1. ScHf₃N₄ [R3̄m, No. 166]: r2SCAN with the coupling to phonons Sommerfeld coefficient γ in r2SCAN 8.35 mJ/(mol K²)
2. Ti₂VWC₄ [P2/m, No. 10]: r2SCAN with the coupling to phonons Sommerfeld coefficient γ in r2SCAN 12.58 mJ/(mol K²)
3. Zr₆NbN₈ [Cm, No. 8]: r2SCAN with the coupling to phonons Sommerfeld coefficient γ in r2SCAN 12.99 mJ/(mol K²)
4. Ac₂PbSe [Cmcm, No. 63]: r2SCAN with the coupling to phonons Sommerfeld coefficient γ in r2SCAN 10.70 mJ/(mol K²)
5. Sr₄Pt₅Cd [C2/m, No. 12]: r2SCAN with the coupling to phonons Sommerfeld coefficient γ in r2SCAN 16.68 mJ/(mol K²)
6. NaPd₂Te₃ [R3m, No. 160]: r2SCAN with the coupling to phonons Sommerfeld coefficient γ in r2SCAN 13.75 mJ/(mol K²)
7. Nb₂Ge [I4/mcm, No. 140]: r2SCAN with the coupling to phonons Sommerfeld coefficient γ in r2SCAN 8.14 mJ/(mol K²)
8. AgIn₆Se₇ [R3̄, No. 148]: r2SCAN with the coupling to phonons Sommerfeld coefficient γ in r2SCAN 18.22 mJ/(mol K²)
9. Ti2NbC3 [P-3m1]: r2SCAN with the coupling to phonons Sommerfeld coefficient γ in r2SCAN 5.60 mJ/(mol K²)
10. Sc₃SiB₅ [R32, No. 155]: r2SCAN with the coupling to phonons Sommerfeld coefficient γ in r2SCAN 7.39 mJ/(mol K²)
11. LaPt₂B₂C [I4/mmm, No. 139]: r2SCAN with the coupling to phonons Sommerfeld coefficient γ in r2SCAN 9.00 mJ/(mol K²)
12. Hf6NbN8 [Fm-3m]: r2SCAN with the coupling to phonons Sommerfeld coefficient γ in r2SCAN 20.65 mJ/(mol K²)
13. Ac₂Rh₃PdGe₄ [P4̄m2, No. 115]: r2SCAN with the coupling to phonons Sommerfeld coefficient γ in r2SCAN 32.38 mJ/(mol K²)